Relaxed structures from a DFT study of Ga on Si's site near the interface of SiO2 on the polar faces of Al0.25Ga0.75N

They can include metastable forms and reference structures, such as a clean host or a free molecule. Learned potentials proposed many of the starting structures, and made any amorphous part.

A periodic cell (Al20Ga60H6N75O73Si32, net moment 1 μB), relaxed in r2SCAN:
266
Lattice="11.4786 0 0 -0.4415 11.4701 0 0.8757 -0.6175 24.9292" pbc="T T T"
N 2.287 8.83 0.443
N 8.483 7.167 0.488
N 4.612 11.053 0.582
N 9.392 4.147 0.682
N 6.229 4.885 0.746
N 3.284 5.708 0.719
N 0.149 6.437 0.7
N 5.41 7.921 0.684
N 1.022 3.385 0.846
N 10.743 9.554 0.84
N 7.773 10.314 0.836
N 1.868 0.406 0.862
N 10.362 1.124 0.926
N 7.214 1.895 0.864
N 4.121 2.688 0.951
Ga 10.281 7.702 1.229
Ga 4.083 9.29 1.214
Ga 6.781 0.075 1.345
Ga 3.733 0.839 1.306
Ga 11.143 4.691 1.338
Ga 8.019 5.397 1.254
Ga 1.909 7.023 1.266
Ga 7.207 8.505 1.305
Al 1.04 10.057 1.277
Ga 9.002 2.383 1.404
Ga 2.774 3.966 1.427
Al 5.007 6.165 1.378
Al 9.473 10.845 1.432
Al 0.582 1.647 1.455
Ga 5.899 3.161 1.498
N 8.023 5.442 3.242
N 10.264 7.712 3.207
N 4.095 9.22 3.217
N 1.092 9.977 3.193
N 6.763 0.082 3.295
N 3.717 0.85 3.282
N 0.616 1.639 3.318
N 8.963 2.399 3.347
N 11.16 4.684 3.283
N 4.993 6.212 3.28
N 1.961 7.006 3.253
N 7.145 8.477 3.254
N 9.432 10.787 3.304
N 5.899 3.2 3.41
N 2.797 3.992 3.36
Ga 1.94 0.321 3.871
Ga 10.313 1.116 3.924
Ga 4.111 2.651 3.945
Ga 1.021 3.43 3.945
Ga 9.382 4.205 3.923
Al 6.307 4.97 3.922
Al 3.248 5.743 3.913
Ga 0.154 6.476 3.876
Ga 8.504 7.217 3.889
Al 5.41 7.982 3.867
Al 2.371 8.754 3.878
Ga 10.772 9.492 3.853
Ga 7.647 10.267 3.911
Ga 4.564 11.013 3.915
Ga 7.197 1.867 3.964
N 1.932 0.334 5.817
N 6.311 4.968 5.819
N 3.215 5.751 5.818
N 8.511 7.243 5.841
N 5.395 8.022 5.782
N 2.393 8.732 5.803
N 10.766 9.501 5.797
N 10.307 1.103 5.859
N 7.178 1.834 5.9
N 4.105 2.652 5.887
N 0.985 3.439 5.876
N 9.434 4.212 5.871
N 0.177 6.446 5.852
N 7.604 10.302 5.867
N 4.591 11.001 5.883
Ga 8.969 2.393 6.447
Al 1.916 6.985 6.433
Ga 1.045 10.02 6.444
Ga 9.418 10.762 6.429
Al 6.755 0.085 6.486
Ga 3.697 0.84 6.466
Ga 0.607 1.616 6.458
Ga 5.89 3.181 6.496
Ga 2.766 3.954 6.469
Al 11.177 4.691 6.455
Ga 8.068 5.461 6.511
Ga 4.993 6.241 6.506
Ga 10.291 7.737 6.458
Ga 7.159 8.498 6.492
Al 4.12 9.252 6.459
N 11.184 4.658 8.342
N 1.917 6.971 8.338
N 6.756 0.113 8.389
N 3.678 0.892 8.418
N 0.64 1.565 8.403
N 8.974 2.379 8.365
N 2.792 3.909 8.412
N 10.264 7.761 8.404
N 4.147 9.237 8.378
N 1.05 10.092 8.401
N 9.421 10.733 8.355
N 5.865 3.221 8.459
N 8.024 5.441 8.462
N 5.037 6.237 8.502
N 7.109 8.466 8.457
Ga 10.299 1.063 8.927
Ga 0.109 6.46 8.943
Al 1.958 0.364 8.991
Ga 7.22 1.911 9.042
Al 4.112 2.675 8.955
Ga 9.409 4.165 8.999
Ga 3.247 5.684 9.05
Ga 2.345 8.776 8.975
Ga 7.645 10.265 8.99
Ga 4.553 11.046 9.03
Ga 1.012 3.361 9.055
Al 6.311 4.955 9.132
Ga 8.501 7.236 9.103
Al 5.389 8.004 9.146
Ga 10.774 9.53 9.081
N 10.218 1.037 10.796
N 4.101 2.752 10.797
N 2.235 0.271 10.901
N 9.429 4.114 10.907
N 0.135 6.49 10.868
N 2.286 8.725 10.915
N 7.652 10.253 10.904
N 7.286 1.933 11.031
N 0.956 3.269 11.011
N 3.164 5.718 11.043
N 4.547 11.027 11.027
N 6.312 4.95 11.097
N 8.514 7.237 11.053
N 5.286 8.073 11.123
N 10.806 9.566 11.057
Al 1.848 6.979 11.216
Ga 6.813 0.104 11.519
Al 9.084 2.375 11.541
Ga 11.18 4.699 11.522
Ga 9.393 10.774 11.545
Ga 3.899 1.046 11.586
Ga 5.837 3.115 11.58
Ga 2.722 3.878 11.672
Ga 8.158 5.407 11.67
Ga 10.318 7.753 11.734
Ga 7.155 8.513 11.66
Al 3.887 9.351 11.661
Al 11.625 1.739 11.815
Ga 4.948 6.222 11.796
Ga 1.062 10.186 11.787
O 0.613 0.361 12.885
O 5.067 1.968 13.05
O 10.227 2.244 12.957
O 2.675 9.8 13.15
H 2.766 3.746 13.191
O 6.989 0.007 13.298
O 11.405 5.138 13.263
H 10.492 7.85 13.257
O 8.704 5.128 13.377
O 7.309 8.867 13.447
O 5.034 6.05 13.624
O 9.056 10.848 13.598
Si 7.463 10.363 14.004
Ga 10.655 0.767 14.088
Si 10.099 5.142 14.195
O 3.33 7.731 14.608
Si 5.226 2.27 14.664
Si 3.031 9.308 14.701
O 6.428 3.391 14.764
O 4.413 10.081 14.938
Si 4.204 6.401 14.961
O 3.765 2.745 15.161
O 10.158 3.872 15.192
O 10.122 6.461 15.176
O 3.07 5.276 15.262
O 6.948 10.475 15.549
O 5.64 1.029 15.597
O 10.957 1.368 15.716
O 1.199 3.371 15.688
Si 2.745 3.803 15.839
O 1.909 9.549 15.84
O 7.78 5.571 15.896
Si 5.413 10.926 15.881
Si 11.151 2.945 16.054
Si 7.145 4.062 16.074
O 5.106 6.632 16.331
Si 8.986 6.635 16.293
O 8.689 8.239 16.506
O 10.937 9.669 16.645
O 8.149 2.999 16.766
O 5.928 4.286 17.126
Si 0.983 9.401 17.179
O 3.03 3.8 17.408
Si 9.492 9.38 17.354
O 4.948 10.571 17.378
O 10.657 3.151 17.603
O 8.605 10.715 17.634
Si 5.619 5.789 17.656
O 9.497 6.159 17.755
O 1.078 7.939 17.92
Si 9.108 2.979 18.09
O 1.455 10.541 18.251
O 6.95 6.286 18.487
O 4.418 5.671 18.722
Si 3.168 4.634 18.762
Si 5.408 -0.435 18.928
O 8.961 1.579 18.865
Si 8.452 5.775 18.936
O 9.911 8.908 18.852
Si 8.504 0.043 18.965
O 1.859 5.558 18.984
O 4.502 0.904 19.115
O 8.582 4.161 19.089
O 6.928 -0.013 19.197
Si 1.398 7.077 19.285
Si 1.708 -0.351 19.77
O 3.43 3.458 19.827
O 4.485 9.744 19.806
O 2.111 1.205 19.953
O 2.614 7.847 20.019
Si 3.6 1.872 20.078
Si 9.983 9.838 20.192
O 11.216 10.873 20.196
O 8.921 6.502 20.294
O 11.595 6.882 20.281
O 8.682 10.774 20.271
Si 3.293 9.132 20.729
O 2.185 10.308 20.824
Si 10.207 7.122 21.067
O 10.074 8.716 21.331
O 4.344 1.892 21.507
O 5.788 -0.264 22.081
O 3.652 8.67 22.251
Si 5.249 1.15 22.596
O 10.114 6.451 22.572
O 5.344 4.171 23.233
O 1.558 7.303 23.229
O 6.153 8.626 23.154
O 11.479 4.263 23.281
O 2.748 4.692 23.339
O 6.447 1.924 23.374
O 10.191 1.906 23.377
O 8.776 4.097 23.378
O 7.397 6.245 23.393
O 1.544 0.873 23.49
O 4.677 6.597 23.533
Si 2.695 8.375 23.549
Ga 6.014 10.363 23.523
O 8.2 -0.571 23.56
O 8.736 8.32 23.56
O 10.335 10.342 23.613
O 4.127 0.641 23.733
Ga 7.015 3.708 23.727
Ga 1.185 5.564 23.675
Si 8.955 6.734 23.676
O 1.991 9.855 23.669
Si 10.204 3.451 23.794
Si 4.199 5.064 23.846
Si 6.146 7.225 23.835
Ga 11.277 0.585 23.875
Si 2.71 -0.063 24.03
Si 8.861 9.848 23.993
H 1.928 2.758 24.75
H 11.564 9.03 24.748
H 8.051 1.251 24.767
H 5.088 2.116 24.867

A periodic cell (Al20Ga60H6N75O73Si32, charge +1), relaxed in HSE06:
266
Lattice="11.4786 0 0 -0.4415 11.4701 0 0.8757 -0.6175 24.9292" pbc="T T T"
N 8.489 7.181 0.505
N 2.296 8.841 0.466
N 4.621 11.067 0.607
N 9.397 4.159 0.711
N 3.289 5.72 0.735
N 0.156 6.449 0.726
N 5.418 7.936 0.705
N 6.233 4.896 0.766
N 1.877 0.417 0.892
N 7.221 1.907 0.895
N 1.026 3.395 0.875
N 10.749 9.567 0.867
N 7.78 10.324 0.87
N 10.365 1.137 0.957
N 4.128 2.697 0.972
Ga 10.288 7.716 1.243
Ga 4.089 9.303 1.224
Ga 3.741 0.85 1.323
Ga 8.022 5.412 1.26
Ga 1.916 7.037 1.276
Ga 7.213 8.515 1.317
Al 1.048 10.067 1.292
Ga 6.789 0.086 1.364
Ga 9.008 2.397 1.427
Ga 2.782 3.978 1.434
Ga 11.148 4.703 1.354
Al 5.012 6.178 1.386
Al 0.586 1.656 1.477
Ga 5.903 3.174 1.513
Al 9.481 10.859 1.454
N 10.267 7.727 3.227
N 4.099 9.232 3.23
N 1.093 9.987 3.216
N 6.771 0.093 3.321
N 3.722 0.859 3.301
N 0.618 1.647 3.346
N 11.162 4.698 3.306
N 8.03 5.455 3.257
N 4.998 6.225 3.289
N 1.964 7.018 3.266
N 7.152 8.491 3.272
N 9.438 10.802 3.334
N 8.969 2.41 3.379
N 5.904 3.209 3.429
N 2.801 4.004 3.371
Ga 1.947 0.329 3.878
Ga 10.316 1.127 3.943
Ga 4.114 2.662 3.945
Ga 1.025 3.445 3.947
Ga 9.384 4.219 3.933
Al 6.311 4.984 3.92
Al 3.252 5.757 3.912
Ga 0.159 6.491 3.88
Ga 8.506 7.23 3.896
Al 5.414 7.995 3.869
Al 2.378 8.762 3.884
Ga 10.775 9.505 3.868
Ga 7.654 10.277 3.923
Ga 4.568 11.021 3.918
Ga 7.202 1.877 3.975
N 1.935 0.344 5.832
N 6.314 4.982 5.818
N 3.219 5.763 5.819
N 5.403 8.033 5.786
N 2.394 8.744 5.811
N 10.761 9.519 5.826
N 10.309 1.117 5.904
N 7.185 1.846 5.924
N 4.105 2.659 5.888
N 0.989 3.448 5.885
N 9.433 4.221 5.895
N 0.177 6.46 5.862
N 8.514 7.257 5.853
N 7.622 10.314 5.895
N 4.596 11.009 5.887
Ga 0.624 1.63 6.45
Al 1.919 6.994 6.427
Ga 1.049 10.029 6.449
Al 6.757 0.087 6.483
Ga 3.705 0.847 6.462
Ga 8.965 2.412 6.45
Ga 5.883 3.199 6.476
Ga 2.774 3.968 6.453
Al 11.184 4.705 6.451
Ga 8.062 5.481 6.503
Ga 4.996 6.254 6.493
Ga 10.293 7.748 6.464
Ga 7.16 8.509 6.495
Al 4.125 9.259 6.451
Ga 9.423 10.775 6.458
N 11.191 4.666 8.34
N 1.919 6.975 8.335
N 6.755 0.108 8.386
N 3.684 0.892 8.412
N 0.64 1.575 8.432
N 8.968 2.393 8.423
N 5.859 3.235 8.436
N 2.797 3.92 8.395
N 10.261 7.779 8.415
N 4.152 9.237 8.368
N 1.048 10.093 8.402
N 9.435 10.789 8.45
N 8.016 5.459 8.457
N 5.042 6.244 8.488
N 7.116 8.486 8.463
Ga 10.317 1.125 8.823
Al 4.109 2.682 8.927
Ga 0.113 6.473 8.933
Al 1.977 0.349 9.007
Ga 7.164 1.906 9.001
Ga 1.036 3.387 9.049
Ga 9.412 4.218 8.969
Ga 3.258 5.692 9.03
Ga 2.354 8.778 8.952
Ga 7.634 10.277 9.015
Ga 4.554 11.035 9.02
Al 6.303 4.96 9.125
Ga 8.496 7.251 9.102
Al 5.391 8.005 9.132
Ga 10.791 9.53 9.109
N 4.088 2.734 10.766
N 2.065 0.377 10.886
N 9.427 4.147 10.876
N 0.143 6.463 10.857
N 2.291 8.72 10.885
N 7.649 10.259 10.924
N 7.231 1.917 10.972
N 0.98 3.242 11.001
N 3.17 5.718 11.017
N 4.551 11.014 11.022
N 6.299 4.934 11.088
N 8.505 7.244 11.052
N 5.281 8.061 11.103
N 10.819 9.545 11.08
N 10.296 1.034 11.212
Al 1.854 6.974 11.176
Ga 3.82 0.993 11.445
Al 8.937 2.468 11.372
Ga 6.788 0.099 11.544
Ga 11.21 4.645 11.498
Al 0.687 1.441 11.613
Ga 5.791 3.103 11.588
Ga 2.741 3.886 11.647
Al 3.893 9.331 11.644
Ga 8.13 5.429 11.656
Ga 10.332 7.705 11.731
Ga 7.128 8.505 11.652
Ga 1.118 10.162 11.739
Ga 9.366 10.636 11.662
Ga 4.939 6.216 11.788
O 10.118 1.815 12.551
O 0.708 0.277 13.014
O 5.085 1.992 13.028
O 2.687 9.749 13.118
H 2.791 3.749 13.169
O 11.377 5.105 13.228
O 7.107 0.073 13.302
O 8.679 5.087 13.344
H 10.464 7.797 13.264
O 7.221 8.876 13.435
O 5.013 6.055 13.61
O 9.088 10.701 13.653
Si 7.439 10.345 14.03
Ga 10.785 0.516 14.129
Si 10.074 5.073 14.155
Si 5.208 2.277 14.641
O 3.338 7.726 14.632
Si 3.025 9.295 14.689
O 6.392 3.408 14.76
O 4.384 10.109 14.91
O 10.135 3.676 14.975
Si 4.193 6.381 14.959
O 3.74 2.732 15.139
O 3.05 5.258 15.228
O 10.133 6.322 15.204
O 5.627 1.034 15.569
O 1.175 3.343 15.632
O 6.898 10.458 15.555
O 10.942 1.309 15.671
Si 2.719 3.79 15.813
O 1.897 9.539 15.817
O 7.764 5.548 15.885
Si 5.368 10.936 15.879
Si 11.134 2.89 15.972
Si 7.114 4.05 16.07
O 5.096 6.585 16.327
Si 8.983 6.582 16.293
O 8.727 8.195 16.459
O 10.945 9.645 16.622
O 8.135 2.987 16.722
O 5.92 4.257 17.142
Si 0.989 9.386 17.169
Si 9.503 9.34 17.328
O 2.977 3.807 17.383
O 4.884 10.58 17.365
O 10.624 3.158 17.497
O 8.61 10.671 17.586
Si 5.603 5.757 17.664
O 9.474 6.129 17.76
O 1.088 7.934 17.922
Si 9.095 2.958 18.039
O 1.447 10.538 18.229
O 6.936 6.248 18.495
O 4.394 5.643 18.716
O 8.973 1.545 18.786
Si 3.138 4.615 18.75
O 9.909 8.88 18.827
Si 5.397 -0.448 18.921
Si 8.505 0.014 18.906
Si 8.436 5.734 18.939
O 1.838 5.545 18.991
O 6.931 -0.046 19.131
O 4.512 0.895 19.139
O 8.58 4.119 19.061
Si 1.396 7.069 19.291
Si 1.7 -0.375 19.755
O 3.405 3.43 19.8
O 4.485 9.736 19.81
O 2.109 1.175 19.954
O 2.624 7.822 20.017
Si 3.59 1.855 20.085
Si 9.969 9.817 20.162
O 8.678 10.764 20.218
O 11.21 10.838 20.173
O 8.923 6.451 20.293
O 11.589 6.896 20.285
Si 3.291 9.114 20.724
O 2.17 10.274 20.801
Si 10.19 7.111 21.061
O 10.023 8.703 21.308
O 4.325 1.898 21.519
O 5.797 -0.234 22.106
O 3.642 8.671 22.253
Si 5.238 1.172 22.611
O 10.098 6.466 22.576
O 5.361 4.22 23.238
O 6.149 8.646 23.186
O 11.477 4.287 23.315
O 1.566 7.315 23.267
O 10.202 1.924 23.41
O 6.422 1.957 23.397
O 8.781 4.113 23.415
O 2.76 4.708 23.363
O 7.399 6.266 23.415
O 1.547 0.882 23.539
Ga 6.025 10.386 23.538
O 8.21 -0.556 23.605
O 4.674 6.628 23.567
O 8.736 8.335 23.591
Si 2.706 8.384 23.565
Ga 7.016 3.728 23.738
Ga 1.198 5.575 23.696
Si 8.955 6.75 23.691
O 2.012 9.866 23.7
O 10.34 10.35 23.658
O 4.128 0.654 23.755
Si 10.209 3.468 23.82
Ga 11.279 0.596 23.9
Si 4.208 5.09 23.86
Si 6.151 7.244 23.857
Si 8.867 9.858 24.028
Si 2.718 -0.053 24.06
H 8.065 1.261 24.8
H 1.926 2.754 24.781
H 11.567 9.053 24.777
H 5.105 2.115 24.888

A periodic cell (Al20Ga60H6N75O73Si32, net moment 1 μB), relaxed in HSE06:
266
Lattice="11.4786 0 0 -0.4415 11.4701 0 0.8757 -0.6175 24.9292" pbc="T T T"
N 8.486 7.172 0.496
N 2.294 8.832 0.453
N 4.615 11.055 0.597
N 9.394 4.15 0.693
N 3.287 5.708 0.723
N 0.153 6.438 0.71
N 5.415 7.923 0.695
N 6.231 4.884 0.752
N 1.872 0.406 0.877
N 10.362 1.128 0.94
N 7.215 1.896 0.879
N 1.024 3.385 0.859
N 10.747 9.555 0.851
N 7.773 10.313 0.855
N 4.124 2.685 0.962
Ga 10.285 7.704 1.237
Ga 4.086 9.291 1.22
Ga 3.736 0.838 1.32
Ga 11.145 4.692 1.345
Ga 8.02 5.4 1.255
Ga 1.913 7.024 1.269
Ga 7.21 8.504 1.313
Al 1.044 10.055 1.284
Ga 6.784 0.076 1.359
Ga 9.002 2.387 1.414
Ga 2.778 3.966 1.428
Al 5.01 6.165 1.38
Al 9.478 10.847 1.439
Al 0.583 1.646 1.465
Ga 5.899 3.162 1.505
N 8.024 5.44 3.244
N 10.263 7.71 3.214
N 4.095 9.217 3.22
N 1.09 9.973 3.202
N 6.764 0.079 3.308
N 3.716 0.845 3.291
N 0.615 1.634 3.327
N 11.157 4.682 3.29
N 4.994 6.209 3.279
N 1.96 7.003 3.254
N 7.147 8.475 3.26
N 9.432 10.785 3.311
N 8.963 2.397 3.356
N 5.899 3.196 3.416
N 2.796 3.99 3.361
Ga 1.939 0.317 3.875
Ga 10.311 1.112 3.928
Ga 4.11 2.648 3.943
Ga 1.019 3.428 3.944
Ga 9.38 4.201 3.929
Al 6.308 4.967 3.919
Al 3.248 5.741 3.909
Ga 0.153 6.473 3.876
Ga 8.502 7.213 3.893
Al 5.41 7.978 3.865
Al 2.372 8.747 3.878
Ga 10.768 9.49 3.859
Ga 7.65 10.264 3.916
Ga 4.563 11.008 3.916
Ga 7.199 1.864 3.971
N 1.924 0.327 5.821
N 6.31 4.962 5.812
N 3.215 5.744 5.812
N 8.508 7.235 5.843
N 5.398 8.013 5.776
N 2.388 8.723 5.799
N 10.754 9.499 5.805
N 10.301 1.097 5.864
N 7.18 1.828 5.907
N 4.101 2.642 5.881
N 0.982 3.431 5.874
N 9.428 4.201 5.878
N 0.172 6.441 5.85
N 7.612 10.296 5.874
N 4.587 10.992 5.879
Al 1.913 6.973 6.424
Al 4.12 9.239 6.443
Ga 1.038 10.01 6.437
Al 6.754 0.072 6.478
Ga 3.692 0.831 6.46
Ga 0.598 1.61 6.459
Ga 8.97 2.382 6.459
Ga 5.883 3.177 6.482
Ga 2.765 3.947 6.454
Al 11.174 4.684 6.45
Ga 8.062 5.455 6.507
Ga 4.993 6.234 6.496
Ga 10.287 7.731 6.458
Ga 7.157 8.493 6.491
Ga 9.418 10.766 6.451
N 11.178 4.646 8.334
N 1.913 6.951 8.328
N 6.75 0.091 8.374
N 3.67 0.873 8.409
N 0.622 1.557 8.405
N 8.968 2.365 8.389
N 5.854 3.213 8.437
N 2.792 3.901 8.391
N 10.255 7.752 8.402
N 4.146 9.214 8.355
N 1.038 10.067 8.385
N 9.422 10.753 8.396
N 8.015 5.431 8.455
N 5.038 6.224 8.486
N 7.11 8.463 8.453
Al 4.106 2.665 8.929
Ga 0.101 6.447 8.934
Ga 2.345 8.757 8.938
Al 1.944 0.335 8.98
Ga 10.297 1.079 8.967
Ga 7.186 1.891 9.013
Ga 1.02 3.36 9.041
Ga 9.403 4.167 8.989
Ga 3.253 5.671 9.032
Ga 7.639 10.259 9.005
Ga 4.551 11.015 9
Al 6.303 4.938 9.131
Ga 8.492 7.224 9.098
Al 5.389 7.988 9.132
Ga 10.765 9.516 9.088
N 4.084 2.708 10.773
N 2.007 0.354 10.867
N 10.289 1.049 10.931
N 9.421 4.107 10.895
N 0.133 6.452 10.855
N 2.287 8.7 10.872
N 7.656 10.255 10.914
N 7.252 1.899 10.97
N 0.976 3.244 10.992
N 3.171 5.704 11.016
N 8.502 7.221 11.041
N 4.526 10.998 10.994
N 6.3 4.918 11.09
N 5.285 8.053 11.1
N 10.796 9.541 11.062
Al 1.846 6.951 11.171
Ga 3.763 0.954 11.363
Al 9.011 2.38 11.447
Ga 6.777 0.09 11.518
Ga 11.194 4.632 11.51
Al 0.584 1.437 11.551
Ga 5.811 3.075 11.592
Ga 7.148 8.503 11.648
Al 3.889 9.317 11.636
Ga 9.388 10.741 11.617
Ga 2.731 3.864 11.652
Ga 8.143 5.395 11.663
Ga 10.313 7.711 11.722
Ga 1.095 10.124 11.674
Ga 4.947 6.204 11.786
O 0.559 0.397 12.997
O 9.808 2.082 13.01
O 5.151 2.063 13.063
O 2.685 9.731 13.111
H 2.796 3.759 13.176
O 11.396 5.106 13.239
O 6.961 -0.04 13.287
H 10.475 7.798 13.251
O 8.707 5.154 13.368
O 7.263 8.83 13.439
O 5.017 6.072 13.614
O 9.031 10.773 13.62
Si 7.426 10.322 14
Ga 10.632 0.712 14.108
Si 10.1 5.123 14.177
Si 5.259 2.326 14.663
O 3.383 7.761 14.678
Si 3.026 9.322 14.692
O 6.435 3.459 14.815
O 4.348 10.183 14.932
Si 4.218 6.401 14.972
O 10.163 3.783 15.088
O 3.784 2.765 15.169
O 3.065 5.288 15.247
O 10.156 6.396 15.21
O 6.907 10.447 15.54
O 5.688 1.079 15.59
O 10.94 1.358 15.718
O 1.206 3.366 15.685
Si 2.751 3.815 15.831
O 1.883 9.547 15.814
O 7.802 5.576 15.93
Si 5.395 10.972 15.868
Si 11.16 2.927 16.03
Si 7.162 4.076 16.122
O 5.128 6.585 16.342
Si 9.015 6.623 16.311
O 8.725 8.228 16.495
O 10.942 9.676 16.654
O 8.178 3.007 16.773
O 5.976 4.277 17.208
Si 0.989 9.407 17.169
O 3.03 3.841 17.4
Si 9.5 9.379 17.352
O 4.94 10.613 17.369
O 10.669 3.185 17.571
O 8.606 10.708 17.623
Si 5.637 5.783 17.691
O 9.511 6.168 17.782
O 1.088 7.954 17.926
Si 9.135 2.988 18.09
O 1.466 10.55 18.233
O 6.965 6.294 18.521
O 4.426 5.679 18.746
O 8.996 1.58 18.848
Si 3.172 4.648 18.765
Si 5.42 -0.417 18.921
Si 8.518 0.05 18.949
O 9.906 8.91 18.851
O 1.867 5.572 19
Si 8.466 5.775 18.954
O 4.522 0.921 19.129
O 8.611 4.161 19.097
O 6.944 -0.003 19.182
Si 1.41 7.093 19.29
Si 1.718 -0.351 19.753
O 3.427 3.459 19.818
O 4.498 9.764 19.805
O 2.121 1.203 19.943
O 2.634 7.858 20.011
Si 3.604 1.878 20.078
Si 9.988 9.844 20.183
O 11.228 10.866 20.179
O 8.942 6.495 20.311
O 11.611 6.911 20.294
O 8.696 10.79 20.257
Si 3.306 9.143 20.721
O 2.191 10.309 20.806
Si 10.217 7.137 21.075
O 10.068 8.73 21.329
O 4.334 1.899 21.515
O 5.794 -0.244 22.104
O 3.65 8.681 22.247
Si 5.239 1.164 22.606
O 10.118 6.476 22.584
O 5.362 4.212 23.227
O 1.577 7.303 23.247
O 6.15 8.636 23.178
O 11.477 4.279 23.297
O 2.761 4.699 23.35
O 6.425 1.947 23.39
O 10.204 1.918 23.389
O 8.78 4.104 23.394
O 7.402 6.257 23.404
O 1.544 0.869 23.52
Ga 6.018 10.374 23.537
O 8.203 -0.565 23.59
O 4.675 6.617 23.553
O 8.73 8.329 23.576
Si 2.71 8.378 23.554
O 10.333 10.345 23.649
O 4.123 0.647 23.743
Ga 7.017 3.72 23.731
Ga 1.198 5.567 23.685
Si 8.957 6.746 23.685
O 2.007 9.856 23.686
Si 10.208 3.461 23.805
Si 6.151 7.233 23.848
Ga 11.277 0.589 23.889
Si 4.208 5.079 23.851
Si 2.715 -0.063 24.048
Si 8.86 9.851 24.017
H 8.054 1.247 24.785
H 1.926 2.746 24.765
H 11.568 9.037 24.761
H 5.098 2.103 24.879
